First-principles data

[transition-state theory on rev-vdW-DF2//r2SCAN+rVV10 (no better than guessing on published processes)] clean molybdenum (110) versus OH-terminated amorphous SiO₂ (4.1 OH/nm²), initial uptake of bis(tert-butylimido)bis(dimethylamido)molybdenum with no inhibitor, under 10 Pa of precursor (remark: this method missed its lab check on sticking probabilities; first steps on ideal surfaces, not a film's selectivity; one patch of a glass that a learned potential made; the slab has a lower form; this approach missed its lab check on selectivity; uptake on Mo(110) may be too high; uptake on SiO2 may be too high): log10 of the Mo(110)/SiO₂ uptake rate ratio at 150 °C = 0.0, log10 of the Mo(110)/SiO₂ uptake rate ratio at 250 °C = 0.0, log10 of the Mo(110)/SiO₂ uptake rate ratio at 350 °C = 0.0